Relaxed structures from a DFT study of Ga on Si's site next to interstitial Cu in SiO2 (P3221)

They can include metastable forms, forms that only their symmetry keeps from distorting, and reference structures, such as a clean host or a free molecule. Many lattices were held, and may come from another functional. Learned potentials proposed many of the starting structures, and made any amorphous part.

A supercell with the defect (1 Cu, 1 Ga, 96 O and 47 Si atoms, charge +1, net moment 1 μB), relaxed in HSE06:
145
Lattice="-12.2981 4.2602 0 -2.4596 -12.7805 0 7.3788 4.2602 10.8321" pbc="T T T"
Si -6.071 -10.514 0.028
Si -8.45 -6.249 0.023
Si -10.998 -2.024 0.001
O -6.972 -5.975 0.603
O -2.158 -6.011 0.571
O -11.66 -5.826 0.604
O -4.621 -1.819 0.61
O -12.039 2.445 0.566
O -4.629 -10.246 0.703
O -9.562 -1.744 0.667
Cu 0.379 0.101 0.718
O -7.081 2.437 0.661
O -2.183 -2.6 1.122
O -12.014 -2.525 1.148
O -7.092 -2.503 1.13
O -9.559 1.697 1.134
O -4.566 -6.747 1.182
O -4.609 1.767 1.186
O -2.165 -10.919 1.28
O -9.348 -6.759 1.267
Si -10.838 -6.458 1.81
Si -6.031 -6.498 1.806
Si -1.183 -6.52 1.75
Si -8.536 -2.261 1.799
Si -3.636 -2.294 1.787
Si -10.986 1.952 1.781
Si -6.062 1.998 1.832
Si -3.66 -10.668 1.904
O -11.504 -7.842 2.343
O -6.585 -7.878 2.423
O -1.722 -7.89 2.413
O -9.042 -3.638 2.458
O -4.143 -3.626 2.512
O 0.739 -3.576 2.522
O -6.556 0.619 2.492
O -1.579 0.631 2.462
O 1.281 -0.927 2.654
O -1.105 -5.393 2.91
O -3.495 -1.111 2.868
O -5.985 -5.403 2.993
O -8.451 -1.14 2.953
O -6.011 3.154 2.952
O -3.612 -9.582 3.067
O -10.816 -5.46 3.081
Si -10.009 4.355 3.484
Si -7.521 -8.489 3.588
Si -2.61 -8.446 3.64
Si -0.208 -4.286 3.643
Si -7.528 -0.007 3.615
Si -2.585 -0.008 3.589
Si -9.924 -4.255 3.659
Si -5.092 -4.246 3.662
O -8.495 1.131 4.215
O -3.501 1.168 4.176
O 1.371 1.221 4.16
O -8.442 -7.35 4.254
O -3.516 -7.289 4.273
O -1.158 -3.17 4.297
O -10.894 -3.135 4.287
O -6.044 -3.109 4.289
O -9.199 3.587 4.621
O -4.118 3.652 4.733
O -1.657 -9.083 4.772
O 0.755 -4.91 4.765
O -8.958 -4.824 4.82
O -1.716 -0.668 4.77
O -6.624 -0.614 4.798
O -4.168 -4.83 4.85
Si -8.596 2.279 5.34
Si 1.302 -6.27 5.434
Si -8.505 -6.245 5.427
Si -3.643 2.254 5.367
Si 1.294 2.288 5.38
Si -3.605 -6.206 5.461
Si -6.109 -1.988 5.45
Si -1.224 -2.044 5.455
O -7.15 2.648 5.948
O -7.054 -6.053 6.096
O -2.148 -5.957 6.093
O 0.237 -1.79 6.073
O -9.551 -1.74 6.089
O -4.648 -1.739 6.08
O -2.229 2.467 6.099
O 2.734 2.489 6.066
O -4.73 1.712 6.426
O 2.718 -2.471 6.515
O 0.256 1.737 6.48
O -4.583 -6.761 6.619
O 0.299 -6.761 6.596
O -7.093 -2.469 6.635
O -2.23 -2.534 6.617
O -7.087 6.041 6.558
Si -6.17 2.019 7.072
Si -6.054 -6.577 7.238
Si -1.152 -6.504 7.241
Si 1.284 -2.259 7.212
Si -1.168 1.96 7.2
Si 3.758 1.997 7.21
Si -8.556 -2.23 7.259
Si -3.676 -2.237 7.264
O -6.841 0.67 7.622
O -1.685 -7.894 7.85
O -4.106 4.802 7.843
O 3.25 -7.89 7.898
O 0.794 -3.646 7.865
O -1.648 0.573 7.858
O 3.253 0.616 7.861
O -4.295 -3.555 7.959
O -6.001 3.046 8.306
O -6.014 -5.496 8.443
O -1.073 -5.406 8.419
O 3.781 -5.396 8.443
O -3.562 -1.123 8.417
O 1.373 -1.136 8.363
O -1.047 3.073 8.361
O 3.843 3.109 8.387
Si -7.627 0.126 8.927
Si 2.309 -8.53 9.028
Si -0.128 -4.258 9.039
Si -2.574 -0.015 9.046
Si 2.293 0.011 9.013
Si -5.065 4.164 8.965
Si -0.135 4.227 9.004
Si -5.113 -4.333 9.092
O 3.709 -3.001 9.563
O 1.337 1.159 9.611
O -6.04 5.306 9.582
O 1.414 -7.413 9.743
O -1.048 -3.12 9.702
O -3.496 1.15 9.659
O -1.098 5.336 9.665
O -6.136 -3.385 9.956
O -6.566 -0.268 10.046
O -4.103 -4.948 10.187
O 0.815 -4.89 10.184
O -1.635 -0.631 10.2
O 3.204 -0.552 10.224
O -4.177 3.61 10.188
O 0.811 3.646 10.174
O 5.732 3.576 10.181
Si 6.129 2.114 10.744
Si 3.739 -1.961 10.799
Ga -5.906 -1.695 10.791
Si 1.291 2.244 10.801
Si -1.13 6.449 10.82
